Task: estimate the PET-OMat-S (machine-learned potential) result for the Fe2Mn5(001) surface in C2/c (t_film = 15.6 Å).
Answer: E_surf 2.98 J m-2

Task: estimate the WC result for the SnAs(100) surface in I4mm (t_film = 5.9 Å) (remark: doubtful: it includes the strain energy of another functional's geometry).
Answer: E_surf 0.65 J m-2